DFT results

compound & space group & case & functional & remark & local moment on the Li atom (charge +2, in its PAW sphere) [μB] & local moment on the Li atom (charge +1, in its PAW sphere) [μB] \\
\hline
ScAl7N8 & Cm & Li on Al's site, an ordered alloy, on the 2a site with 4 N neighbours at a mean 1.91 Å & DFT (r2SCAN) & the spin is unsure; this charge state isn't settled & 0.01 & 0.01 \\